formula & space group & system & theory & result \\
\hline
Mg2ZrFeRh4 & No. 123 & substitutional Cu impurity at the Mg site (Cu_Mg) (site 1 of 2), 1 in every 8 substituted & GGA-PBEsol & DOS within ~0.4 eV of EF 0.463 states/eV per atom; degree of spin polarisation around EF 0.22 %; net spin magnetization integrated over the cell 16.83 μ_B; max. atomic spin moment ms 3.232 μ_B \\
Ag2Sn3GeTe6 & No. 2 & neutral antisite Ge on the Te sublattice (Ge_Te) (next to 2 Ag, 1 Ge and 3 Sn), 36 atoms per supercell & r²SCAN & DOS within ~0.4 eV of EF 0.340 states/eV per atom \\
HfTa3C2 & P63/mmc & neutral O interstitial, 48-atom cell & SOGGA & DOS within ~0.4 eV of EF 0.549 states/eV per atom \\
Ti3HfCN3 & No. 38 & - & r²SCAN & DOS within ~0.4 eV of EF 0.352 states/eV per atom \\